Calculations on CaPt5 [P6/mmm] with r²SCAN (remark: doubtful: it includes the strain energy of another functional's geometry) yield an energy of formation of -0.59 eV/atom.
With GGA-PBEsol, we obtain for ZrCoGe$_{2}$Si$_{2}$ [C2] an energy of formation of -0.19 eV/atom.